Computed values

orthorhombic ZnGdCsTeSe₂ [Cmcm] was studied in r2SCAN+rVV10, where its field gradient Vzz (Cs) equals -3.72 ×10²¹ V/m², its field gradient's asymmetry (Cs) equals 0.74, its quadrupole coupling size (Cs) equals 0.308 MHz, its highest NQR line (Cs) equals 0.062 MHz, its field gradient Vzz (Gd) equals 9.87 ×10²¹ V/m² and its field gradient's asymmetry (Gd) equals 0.43. monoclinic HfIn₂I₂Br₄ [C2/m] was studied in r2SCAN+rVV10, where its field gradient Vzz (In) equals 1.20 ×10²¹ V/m², its field gradient's asymmetry (In) equals 0.88, its quadrupole coupling size (In) equals 22.5 MHz, its highest NQR line (In) equals 3.50 MHz, its field gradient Vzz (Hf) equals 11.0 ×10²¹ V/m² and its field gradient's asymmetry (Hf) equals 0.18. Fr2ZnPb [Cmcm] was studied in r2SCAN, where its field gradient Vzz (Fr) equals -7.72 ×10²¹ V/m², its field gradient's asymmetry (Fr) equals 0.05, its field gradient Vzz (Zn) equals -11.7 ×10²¹ V/m², its field gradient's asymmetry (Zn) equals 0.39, its quadrupole coupling size (Zn) equals 34.4 MHz and its highest NQR line (Zn) equals 10.0 MHz. Within r2SCAN+U, Li2Fe3PtO8 [R-3m] is found to have a field gradient Vzz (Li) of 0.00 ×10²¹ V/m², a field gradient Vzz (Fe) of -3.02 ×10²¹ V/m² and a field gradient's asymmetry (Fe) of 0.62. orthorhombic GaZn₂Hf₂ [Cmmm] was studied in r2SCAN, where its field gradient Vzz (Hf) equals -18.7 ×10²¹ V/m², its field gradient's asymmetry (Hf) equals 0.31, its quadrupole coupling size (Hf) equals 1523 MHz, its highest NQR line (Hf) equals 323 MHz, its field gradient Vzz (Zn) equals 3.26 ×10²¹ V/m² and its field gradient's asymmetry (Zn) equals 0.99. Within r2SCAN+U, cubic USrF₆ [Fm3̄m] is found to have a field gradient Vzz (Sr) of -0.45 ×10²¹ V/m², a field gradient's asymmetry (Sr) of 0.00, a quadrupole coupling size (Sr) of 3.33 MHz, a highest NQR line (Sr) of 0.556 MHz, a field gradient Vzz (F) of 3.21 ×10²¹ V/m² and a field gradient's asymmetry (F) of 0.13. Within r2SCAN, CaLaSn2 [Amm2] is found to have a field gradient Vzz (Ca) of 0.25 ×10²¹ V/m², a field gradient's asymmetry (Ca) of 0.04, a quadrupole coupling size (Ca) of 0.246 MHz, a highest NQR line (Ca) of 0.053 MHz, a field gradient Vzz (La) of -5.09 ×10²¹ V/m² and a field gradient's asymmetry (La) of 0.33. Within r2SCAN, orthorhombic RhRu₃ [Pmm2] is found to have a field gradient Vzz (Rh) of 0.84 ×10²¹ V/m² and a field gradient's asymmetry (Rh) of 0.21. Within r2SCAN, orthorhombic AgCa₂GeSi₂ [Fmmm] is found to have a field gradient Vzz (Ag) of 13.3 ×10²¹ V/m², a field gradient's asymmetry (Ag) of 0.32, a field gradient Vzz (Ge) of 4.28 ×10²¹ V/m², a field gradient's asymmetry (Ge) of 0.28, a quadrupole coupling size (Ge) of 20.3 MHz and a highest NQR line (Ge) of 3.36 MHz. Within r2SCAN, α-Cu₂BaS₂ is found to have a field gradient Vzz (Ba) of -6.50 ×10²¹ V/m², a field gradient's asymmetry (Ba) of 0.15, a quadrupole coupling size (Ba) of 37.1 MHz and a highest NQR line (Ba) of 18.6 MHz. Within r2SCAN, hexagonal Sn₃PdNi₂La₃ [P6̄2m] is found to have a field gradient Vzz (Sn) of 10.7 ×10²¹ V/m² and a field gradient's asymmetry (Sn) of 0.06. Within r2SCAN, tetragonal ZnPt₉Zr₂ [P4/mmm] is found to have a field gradient Vzz (Zr) of -0.33 ×10²¹ V/m², a field gradient's asymmetry (Zr) of 0.00, a quadrupole coupling size (Zr) of 1.42 MHz, a highest NQR line (Zr) of 0.426 MHz, a field gradient Vzz (Zn) of 0.43 ×10²¹ V/m² and a field gradient's asymmetry (Zn) of 0.00. orthorhombic Al₃RhSc₂YSi₂ [Amm2] was studied in r2SCAN, where its field gradient Vzz (Y) equals 2.93 ×10²¹ V/m², its field gradient's asymmetry (Y) equals 0.37, its field gradient Vzz (Sc) equals 1.36 ×10²¹ V/m², its field gradient's asymmetry (Sc) equals 0.74, its quadrupole coupling size (Sc) equals 7.21 MHz and its highest NQR line (Sc) equals 1.46 MHz. orthorhombic InPt₂Sc [Cmcm] was studied in r2SCAN, where its field gradient Vzz (Sc) equals 2.73 ×10²¹ V/m², its field gradient's asymmetry (Sc) equals 0.14, its quadrupole coupling size (Sc) equals 14.5 MHz, its highest NQR line (Sc) equals 3.10 MHz, its field gradient Vzz (In) equals -8.86 ×10²¹ V/m² and its field gradient's asymmetry (In) equals 0.96. rhombohedral CoMg₃Br₈ [R3̄m] was studied in r2SCAN+U+rVV10, where its field gradient Vzz (Mg) equals 0.143 ×10²¹ V/m², its field gradient's asymmetry (Mg) equals 0.37, its quadrupole coupling size (Mg) equals 0.689 MHz, its highest NQR line (Mg) equals 0.201 MHz, its field gradient Vzz (Co) equals 8.11 ×10²¹ V/m² and its field gradient's asymmetry (Co) equals 0.00. Ba2RuH6 [Fm-3m] was studied in r2SCAN, where its field gradient Vzz (Ba) equals 0.00 ×10²¹ V/m², its field gradient Vzz (Ru) equals 0.00 ×10²¹ V/m², its field gradient Vzz (H) equals 0.84 ×10²¹ V/m², its field gradient's asymmetry (H) equals 0.00, its quadrupole coupling size (H) equals 0.058 MHz and its highest NQR line (H) equals 0.044 MHz. orthorhombic AlFe₃ [Immm] was studied in r2SCAN, where its field gradient Vzz (Al) equals 1.03 ×10²¹ V/m², its field gradient's asymmetry (Al) equals 0.25, its quadrupole coupling size (Al) equals 3.64 MHz and its highest NQR line (Al) equals 1.08 MHz. rhombohedral Ga₄Pd₂RhCa [R3̄m] was studied in r2SCAN, where its field gradient Vzz (Ca) equals 0.68 ×10²¹ V/m², its field gradient's asymmetry (Ca) equals 0.00, its quadrupole coupling size (Ca) equals 0.670 MHz, its highest NQR line (Ca) equals 0.144 MHz, its field gradient Vzz (Pd) equals -1.12 ×10²¹ V/m² and its field gradient's asymmetry (Pd) equals 0.00. C5H5AlBr3N [P21/c] was studied in r2SCAN+rVV10, where its field gradient Vzz (N) equals -4.44 ×10²¹ V/m², its field gradient's asymmetry (N) equals 0.28, its quadrupole coupling size (N) equals 2.20 MHz, its highest NQR line (N) equals 1.80 MHz, its field gradient Vzz (Al) equals -0.36 ×10²¹ V/m² and its field gradient's asymmetry (Al) equals 0.76. Within r2SCAN, PdSbSe [P213] is found to have a field gradient Vzz (Sb) of 24.2 ×10²¹ V/m², a field gradient's asymmetry (Sb) of 0.00, a quadrupole coupling size (Sb) of 318 MHz, a highest NQR line (Sb) of 95.3 MHz, a field gradient Vzz (Se) of 9.14 ×10²¹ V/m² and a field gradient's asymmetry (Se) of 0.00. hexagonal MoW₃Se₂S₆ [P6̄m2] was studied in r2SCAN+rVV10, where its field gradient Vzz (Mo) equals -8.15 ×10²¹ V/m², its field gradient's asymmetry (Mo) equals 0.00, its quadrupole coupling size (Mo) equals 4.33 MHz, its highest NQR line (Mo) equals 1.30 MHz, its field gradient Vzz (Se) equals -6.80 ×10²¹ V/m² and its field gradient's asymmetry (Se) equals 0.00. hexagonal Pt₅La [P6/mmm] was studied in r2SCAN, where its field gradient Vzz (La) equals 14.6 ×10²¹ V/m², its field gradient's asymmetry (La) equals 0.00, its quadrupole coupling size (La) equals 72.9 MHz and its highest NQR line (La) equals 15.6 MHz. monoclinic Sr₂Na₄GeP₄ [Cc] was studied in r2SCAN+rVV10, where its field gradient Vzz (Ge) equals 2.96 ×10²¹ V/m², its field gradient's asymmetry (Ge) equals 0.95, its quadrupole coupling size (Ge) equals 14.0 MHz and its highest NQR line (Ge) equals 2.16 MHz. Within r2SCAN+rVV10, orthorhombic ErSI [Pmmn] is found to have a field gradient Vzz (S) of -0.46 ×10²¹ V/m², a field gradient's asymmetry (S) of 0.79, a quadrupole coupling size (S) of 0.775 MHz, a highest NQR line (S) of 0.426 MHz, a field gradient Vzz (I) of -11.8 ×10²¹ V/m² and a field gradient's asymmetry (I) of 0.15. Within r2SCAN+rVV10, rhombohedral BiLa₅Sb₄ [R3̄m] is found to have a field gradient Vzz (Bi) of 0.51 ×10²¹ V/m², a field gradient's asymmetry (Bi) of 0.00, a quadrupole coupling size (Bi) of 5.16 MHz and a highest NQR line (Bi) of 0.860 MHz. cubic MoCoSr₂O₆ [Fm3̄m] was studied in r2SCAN+U, where its field gradient Vzz (Sr) equals 0.152 ×10²¹ V/m², its field gradient's asymmetry (Sr) equals 0.00, its quadrupole coupling size (Sr) equals 1.12 MHz, its highest NQR line (Sr) equals 0.187 MHz, its field gradient Vzz (Co) equals 10.7 ×10²¹ V/m² and its field gradient's asymmetry (Co) equals 0.01. tetragonal SnIr₄Y₅ [P4/mmm] was studied in r2SCAN, where its field gradient Vzz (Sn) equals -20.8 ×10²¹ V/m² and its field gradient's asymmetry (Sn) equals 0.00. Within r2SCAN, NaMg4As3 [R-3m] is found to have a field gradient Vzz (Na) of -0.118 ×10²¹ V/m², a field gradient's asymmetry (Na) of 0.00, a quadrupole coupling size (Na) of 0.297 MHz and a highest NQR line (Na) of 0.148 MHz. tetragonal ordered BaMg₀.₂₅Zn₀.₇₅ [P4/mmm] was studied in r2SCAN, where its field gradient Vzz (Ba) equals -0.35 ×10²¹ V/m², its field gradient's asymmetry (Ba) equals 0.65, its quadrupole coupling size (Ba) equals 1.97 MHz, its highest NQR line (Ba) equals 1.05 MHz, its field gradient Vzz (Mg) equals -0.14 ×10²¹ V/m² and its field gradient's asymmetry (Mg) equals 0.00. Within r2SCAN, rhombohedral ZnRh₂MgSc₄ [R3̄m] is found to have a field gradient Vzz (Zn) of 0.77 ×10²¹ V/m², a field gradient's asymmetry (Zn) of 0.00, a quadrupole coupling size (Zn) of 2.27 MHz and a highest NQR line (Zn) of 0.680 MHz. trigonal Zr₈C₃N₃S₂ [P3̄m1] was studied in r2SCAN, where its field gradient Vzz (S) equals 3.59 ×10²¹ V/m², its field gradient's asymmetry (S) equals 0.00, its quadrupole coupling size (S) equals 6.03 MHz and its highest NQR line (S) equals 3.02 MHz. monoclinic PtPd₂Te₆ [C2/m] was studied in r2SCAN+rVV10, where its field gradient Vzz (Pd) equals 2.24 ×10²¹ V/m², its field gradient's asymmetry (Pd) equals 0.00, its quadrupole coupling size (Pd) equals 35.7 MHz and its highest NQR line (Pd) equals 10.7 MHz.